{"formula": "phosphorus-doped SiGe (F-43m) with a dopant concentration of 3.7×10²⁰ atoms/cm³ (1.56% of the germanium replaced)", "case": "periodically doped ordered alloy, neutral impurities, r2SCAN cell parameters from before doping, excluding SOC", "xc": "TASK on r2SCAN geometries", "remark": "not checked against measurements", "band velocity relative to the undoped band's (corrected for the array's band folding, at the Fermi surface)": 0.96, "spectral weight kept by the unfolded band (at the Fermi surface) [%]": 90, "share of the band on P (at the Fermi surface) [%]": 4.0, "share of the band on the replaced atom before doping (at the Fermi surface) [%]": 0.8}